| Compound | System | Functional | Remark | Result |
|---|---|---|---|---|
| isolated neutral Ca–Ag diatomic system | for the lowest state found, signed by the polarity of the silver end | scalar-relativistic r2SCAN | - | dipole moment (0.6 Å apart) -3.69 D; dipole moment (0.7 Å apart) -2.17 D; dipole moment (0.8 Å apart) -2.25 D; dipole moment (0.9 Å apart) -3.00 D; dipole moment (1 Å apart) -3.93 D; dipole moment (1.1 Å apart) -4.75 D |
| gaseous TiF3I | - | ωB97X-D3(BJ) | - | dipole moment 0.54 D |
| isolated neutral N–Au diatomic system | for the lowest state found, signed by the polarity of the gold end | scalar-relativistic r2SCAN | - | dipole moment (1.8 Å apart) 2.18 D |
| gaseous IrCp(C2Me2)(CO) | C2Me2: 2-butyne | PBE0-D3(BJ) | - | dipole moment 2.87 D; HOMO energy -5.84 eV; theoretical HOMO-LUMO gap 5.55 eV; zero-point energy 471.4 kJ/mol; standard entropy at 298 K 474 J/(mol K); harmonic wavenumber of the strongest infrared band 2069 cm-1 |
| gaseous [Ga(NH2)3]2 | - | PBE0-D3(BJ) | - | dipole moment 0.01 D; HOMO energy -6.62 eV; theoretical HOMO-LUMO gap 5.92 eV; zero-point energy 412.0 kJ/mol; standard entropy at 298 K 502 J/(mol K); harmonic wavenumber of the strongest infrared band 842 cm-1 |
| gaseous Zr(SH)3 | name: tris(sulfanyl)zirconium | ωB97M-V without VV10//ωB97X-D3(BJ) | - | dipole moment 0.96 D |
| gaseous Ga(SiCl3)Cl2 | - | PBE0-D3(BJ) | - | dipole moment 1.22 D; HOMO energy -8.62 eV; theoretical HOMO-LUMO gap 6.15 eV; zero-point energy 23.3 kJ/mol; standard entropy at 298 K 454 J/(mol K); harmonic wavenumber of the strongest infrared band 597 cm-1 |
| isolated neutral Mn–Sr diatomic system | for the lowest state found, signed by the polarity of the strontium end | scalar-relativistic r2SCAN | - | dipole moment (1.2 Å apart) -0.22 D; dipole moment (1.3 Å apart) 0.10 D; dipole moment (1.4 Å apart) 0.57 D; dipole moment (1.5 Å apart) 1.17 D; dipole moment (1.6 Å apart) 4.60 D; dipole moment (1.8 Å apart) 4.81 D |
| gaseous TaCl3Br2 | name: dibromotrichlorotantalum | ωB97M-V without VV10//ωB97X-D3(BJ) | - | dipole moment 0.18 D |
| gaseous GaCl2(NHiPr) | - | PBE0-D3(BJ) | - | dipole moment 2.90 D; HOMO energy -7.35 eV; theoretical HOMO-LUMO gap 6.17 eV; zero-point energy 297.1 kJ/mol; standard entropy at 298 K 425 J/(mol K); harmonic wavenumber of the strongest infrared band 451 cm-1 |
| gaseous ZnCl(NiPr2) | - | PBE0-D3(BJ) | - | dipole moment 2.90 D; HOMO energy -6.06 eV; theoretical HOMO-LUMO gap 5.51 eV; zero-point energy 512.2 kJ/mol; standard entropy at 298 K 470 J/(mol K); harmonic wavenumber of the strongest infrared band 3128 cm-1 |
| gaseous Ir(EtCp)(CO)2 | - | PBE0-D3(BJ) | - | dipole moment 4.15 D; HOMO energy -5.92 eV; theoretical HOMO-LUMO gap 5.21 eV; zero-point energy 415.8 kJ/mol; standard entropy at 298 K 467 J/(mol K); harmonic wavenumber of the strongest infrared band 2069 cm-1 |
| gaseous IrOBr3 | name: tribromooxoiridium | ωB97M-V without VV10//ωB97X-D3(BJ) | - | dipole moment 0.09 D |
| gaseous HfCl2(NH3) | name: amminedichlorohafnium | ωB97M-V without VV10//ωB97X-D3(BJ) | spin-contaminated | dipole moment 5.88 D |
| gaseous Mo(C2H4)(CO)5 | name: pentacarbonyl(ethylene)molybdenum | ωB97M-V without VV10//ωB97X-D3(BJ) | - | dipole moment 2.43 D |
| gaseous Mo(OSiCl(OSiH3)2)Cl4 | - | ωB97X-D3(BJ) | - | dipole moment 2.61 D |
| gaseous MoCp2(OMe) | name: bis(cyclopentadienyl)(methoxo)molybdenum | ωB97M-V without VV10//ωB97X-D3(BJ) | - | dipole moment 1.98 D |
| gaseous BiPhCl2 | - | PBE0-D3(BJ) | - | dipole moment 3.99 D; HOMO energy -7.68 eV; theoretical HOMO-LUMO gap 5.61 eV; zero-point energy 242.7 kJ/mol; standard entropy at 298 K 430 J/(mol K); harmonic wavenumber of the strongest infrared band 319 cm-1 |
| gaseous [Mg(NHMe)2]2 | - | PBE0-D3(BJ) | - | dipole moment 0.80 D; HOMO energy -5.26 eV; theoretical HOMO-LUMO gap 4.40 eV; zero-point energy 566.3 kJ/mol; standard entropy at 298 K 551 J/(mol K); harmonic wavenumber of the strongest infrared band 2954 cm-1 |
| isolated neutral Cu–Ag diatomic system | for the lowest state found, signed by the polarity of the silver end | scalar-relativistic r2SCAN | - | dipole moment (0.7 Å apart) 0.84 D; dipole moment (0.8 Å apart) 1.11 D; dipole moment (0.9 Å apart) 1.10 D; dipole moment (1 Å apart) 0.59 D; dipole moment (1.1 Å apart) 0.26 D; dipole moment (1.2 Å apart) -0.21 D |
| gaseous SiBr2I2 | name: dibromodiiodosilane | ωB97M-V without VV10//ωB97X-D3(BJ) | - | dipole moment 0.35 D |
| gaseous [Pb(NH2)2]2 | - | PBE0-D3(BJ) | - | dipole moment 2.34 D; HOMO energy -5.88 eV; theoretical HOMO-LUMO gap 4.90 eV; zero-point energy 268.1 kJ/mol; standard entropy at 298 K 450 J/(mol K); harmonic wavenumber of the strongest infrared band 371 cm-1 |
| gaseous LaCp2(tBu) | - | PBE0-D3(BJ) | - | dipole moment 2.89 D; HOMO energy -5.12 eV; theoretical HOMO-LUMO gap 3.84 eV; zero-point energy 750.4 kJ/mol; standard entropy at 298 K 535 J/(mol K); harmonic wavenumber of the strongest infrared band 782 cm-1 |
| gaseous Ti(vinyl)(NMe2)3 | - | PBE0-D3(BJ) | - | dipole moment 1.54 D; HOMO energy -6.20 eV; theoretical HOMO-LUMO gap 5.44 eV; zero-point energy 750.9 kJ/mol; standard entropy at 298 K 579 J/(mol K); harmonic wavenumber of the strongest infrared band 2975 cm-1 |
| gaseous GaMe2(GeH3) | name: (germyl)dimethylgallium | ωB97M-V without VV10//ωB97X-D3(BJ) | - | dipole moment 1.38 D |
| gaseous RuH(C6H6)(SiH3) | - | ωB97X-D3(BJ) | - | dipole moment 4.73 D |
| gaseous [BMe3]2 | - | PBE0-D3(BJ) | - | dipole moment 0.00 D; HOMO energy -8.50 eV; theoretical HOMO-LUMO gap 7.91 eV; zero-point energy 593.7 kJ/mol; standard entropy at 298 K 510 J/(mol K); harmonic wavenumber of the strongest infrared band 1325 cm-1 |
| gaseous YCp2Br | - | PBE0-D3(BJ) | - | dipole moment 3.76 D; HOMO energy -6.63 eV; theoretical HOMO-LUMO gap 4.95 eV; zero-point energy 442.4 kJ/mol; standard entropy at 298 K 448 J/(mol K); harmonic wavenumber of the strongest infrared band 802 cm-1 |
| gaseous AsI | name: arsenic monoiodide | ωB97M-V without VV10//ωB97X-D3(BJ) | - | dipole moment 0.81 D |
| gaseous SiF3(OMe) | name: trifluoro(methoxy)silane | ωB97M-V without VV10//ωB97X-D3(BJ) | - | dipole moment 2.47 D |
| gaseous Os(C7H8)(C6H8) (C7H8 has SMILES Cc1ccccc1, C6H8 has SMILES C1=CCCC=C1) | from the crystal with space group P-1, 2 formula units per primitive cell, hypothetical packing copied from the Ru analogue | rev-vdW-DF2 | - | dipole moment 1.73 D; lowest harmonic wavenumber 30 cm-1; mean Os-C bond length 2.207 Å |
| gaseous AuMe(CNMe) | name: methyl(methyl isocyanide)gold | ωB97M-V without VV10//ωB97X-D3(BJ) | - | dipole moment 7.62 D |